First-principles data

Crystal & Symmetry & Case & Method & Remark & Result \\
\hline
Ru & No. 225 & Pd solute atom at an Ru lattice site, coherent TB on (111), & DFT-r2SCAN & not checked against measurements; the reference site may not be converged & segregation energy at the site closest to the fault plane (negative = bound) 0.267 eV; minimum segregation energy among sites near the fault, negative if attractive -0.065 eV \\
third intermediate in the aqueous cleavage of the Si-N bond of Si(NH2)2F-NHSiH3 (a cluster model of silicon nitride) by HF2⁻ with NH4⁺ & - & 3 further explicit waters, etchant at 1 mol/L, its parts already together, associative path; at this point: adduct & B3LYP-D4/C-PCM & - & distance between the central Si and the leaving N 1.780 Å \\
two H at a single O vacancy site in In$_2$O$_3$ in the amorphous phase & - & site-averaged & HSE06 (relaxed in HSE06) + transition-state theory with r²SCAN prefactors & a learned potential made the glass; not checked against measurements; in r2SCAN it would probably ionise first at some sites & log₁₀ Γ (Γ in s⁻¹), minimum-barrier H hop between metal sites, charge 0, T = 100 °C 3.6; log₁₀ Γ (Γ in s⁻¹), minimum-barrier H hop between metal sites, charge 0, T = 250 °C 6.2; log₁₀ Γ (Γ in s⁻¹), minimum-barrier H hop between metal sites, charge 0, T = 400 °C 7.7 \\
bare Mo(110) & - & C atom (bonded to 2 H, N and C) of intact adsorbed BuNH2, coverage 0.89 per nm² & RPBE ΔSCF on r²SCAN+rVV10 geometries & its lab check passed, but had no case like this & binding energy of the C 1s photoemission line (zero at the Fermi level, calibrated using one measured line) 286.04 eV \\